Formula  Symmetry  Functional  Splitting between the top two valence bands at the VBM [eV]  Closest approach in energy of the next band to the lowest conduction band in the vicinity of the CBM [eV]  Minimum VB1–VB2 splitting over states near the VBM [eV]  Energy of the lowest opposite-spin conduction state above the conduction band minimum [eV]  Absolute VBM offset between spin channels [eV]
monoclinic InSnF₇  P2₁, no. 4  r²SCAN+rVV10  0.07  2.47  0.00  0.00  0.00